First-principles data

crystal, symmetry, case, method, remark, result
SrZrO3 perovskite with 2 La on Sr sites and 1 strontium vacancy per 8 f.u., -, "most stable configuration found, stress-free, Pm symmetry, pseudocubic setting (a ≤ b ≤ c)", GGA-PBEsol, not checked against measurements; includes local shifts around the defects, average polar displacement of Zr along a 0.000 Å; average Zr polar off-centering along b 0.014 Å; mean Zr polar displacement ⟨uc⟩ 0.014 Å
NZr, Fm-3m, under isotropic tensile stress, r²SCAN, -, "lowest vibrational frequency of a small supercell at 4% average linear strain (rigid translations removed, imaginary shown as negative) 2.43 THz; lowest vibrational frequency of a small supercell at 6% average linear strain (rigid translations removed, imaginary shown as negative) 1.09 THz"
the third transition state in the aqueous cleavage of the Ge-Ge bond of Ge(GeH3)(OH)2-GeH3 (a cluster model of germanium) by F⁻, -, "6 further explicit waters, etchant at 1 mol/L, associative path; at this point: H transfer", ωB97M-V/SMD//B3LYP-D4, -, central Ge atomic charge (IAO) 1.36 e; leaving-germanium IAO charge -0.10 e
HfO4Zr, Pc, "La–F defect pair (La_Zr–F_O), polar orthorhombic phase, Hf and Zr in alternate (001) planes, charge +1, spin 1/2, on the O site with 2 Hf and 1 Zr at a mean 2.11 Å, about C1 symmetry, nucleus: F with 2 Hf at 2.11 to 2.19 Å and 1 La at 2.47 Å, part of the defect, 3.42 Å from the atom with the most spin", r2SCAN on HSE06 geometries, "a lower, rearranged state exists", spin density integrated over the atom's Voronoi cell 0.000 electrons
"amorphous multicomponent oxide with In, Ga and Zn cations in a mole ratio of 3:2:1", -, "O atom (bonded to 1 Ga and 3 Zn; 3.85 Å from the defect) at interstitial H (charge +1; as a hydroxyl; nearest metals Ga at 2.2 Å, Ga at 2.4 Å, Zn at 2.5 Å, In at 3.0 Å and In at 3.0 Å)", HSE06 on r2SCAN geometries, such values missed their lab check; a learned potential made the glass, oxygen-17 quadrupolar coupling C_Q -2.33 MHz
alpha-GaN, -, "Be–Zn defect pair (Be_i–Zn_Ga), ground-state structure at each charge state q", DD-r2SCAN, not checked against measurements, "defect relaxation volume in charge state +1 at EF = E_VBM 6.5 Å3; relaxation volume of the defect with charge +1, electron chemical potential at the CBM 12.5 Å3; slope of defect formation energy vs. (001) biaxial tensile strain, charge state +1, Fermi level at VBM -89 meV/%; rate of change of the formation energy with uniaxial-stress tensile strain along [100], q = +1, Fermi energy at the valence band edge, lowest value over orientations -33 meV/%; max ∂E_form/∂ε for [100] uniaxial stress, tension positive, maximum taken over orientations, charge state q = +1, εF = VBM -23 meV/%"
w-InN, -, "Ta-for-In substitution, +2 charge state, excluding phonon scattering by free carriers, isotropic average", HSE06 (partly with r2SCAN force constants) + T-matrix and Boltzmann transport, "the same calculation in r2SCAN missed its lab check on dopants that give free carriers; the defect's scattering is probably a little low; from a small supercell, whose images affect the defect strongly", critical defect concentration for a 10% drop in κL at 300 K 9.9e+18 cm⁻³; critical defect concentration for a 50% drop in κL at 300 K 1.5e+20 cm⁻³
Si, Fd-3m, "substitutional Ga on the Si site at a perfect screw dislocation, Burgers vector 1/2⟨110⟩, line along ⟨110⟩, core structure: glide set, reconstructed with a double period, one defect per 15.4 Å of line", dielectric-dependent r2SCAN hybrid on r2SCAN geometries, the same calculation in r2SCAN missed its lab check, binding energy to the dislocation in charge state -1 (positive = attractive) 0.25 eV